First-principles data

4H-SiC (P63mc), Re on Si's site, 4H polytype, charge 0, spin 1/2, on the hexagonal site of Si, about Cs symmetry, nucleus: C with 3 Si at 1.86 to 1.87 Å and 1 Re at 2.01 Å, 2.01 Å from the atom with the most spin by DD-PBE0 on HSE06 geometries (remark: a mean over unlike nuclei or directions) → ¹³C Fermi contact term a -10.8 MHz, dipolar ¹³C hyperfine coupling constant T (A∥ = a_iso + 2T) 2.90 MHz, spin-up minus spin-down electron count in the atom's Voronoi cell 0.035 electrons